Computed values

MACE-MPA-0 (machine-learned potential) gives tetragonal Ru2NiCuAl2 (P4mm, no. 99) a formation enthalpy of -0.34 eV/atom.
hybrid DFT (HSE06) gives trigonal SnMo2Se4Te2 (P3m1, no. 156) (remark: doubtful: it includes the strain energy of another functional's geometry) a formation enthalpy of -0.29 eV/atom.
SevenNet-0 (machine-learned potential) gives cubic Rh2TiGe (Fm-3m, no. 225) a formation enthalpy of -0.77 eV/atom.
DFT (LDA) gives tetragonal Fe3Au2 (P4/mmm, no. 123) (remark: doubtful: it includes the strain energy of another functional's geometry) a formation enthalpy of 0.22 eV/atom.
DFT-PBEsol predicts that tetragonal IrCu4Ag4 (I4/mmm, no. 139) has a formation enthalpy of 0.22 eV/atom.
r2SCAN+rVV10 predicts that trigonal HfZrMoTe6 (P3m1, no. 156) has a formation enthalpy of -0.67 eV/atom.
DFT (r2SCAN) predicts that rhombohedral PdGaSn (R3m, no. 160) has a formation enthalpy of -0.17 eV/atom.
As measured, NbNi3 (δ) has a formation enthalpy of -130 kJ/mol. DFT-PBEsol predicts that hexagonal NbNi3 (P6_3/mmc, no. 194) has a formation enthalpy of -0.32 eV/atom.
hybrid DFT (HSE06) predicts that orthorhombic Sc7Ni2Te2 (Imm2, no. 44) has a formation enthalpy of -0.73 eV/atom.
MACE-MPA-0 (machine-learned potential) gives tetragonal MgPd2Ag (P4/mmm, no. 123) a formation enthalpy of -0.46 eV/atom.
HSE06+D3(BJ) predicts that Ti3S4Te2 (P3m1) (remark: doubtful: it includes the strain energy of another functional's geometry) has a formation enthalpy of -1.30 eV/atom.
DFT-PBEsol predicts that AuAlTi2O6 (P4/mmm) has a formation enthalpy of -1.89 eV/atom.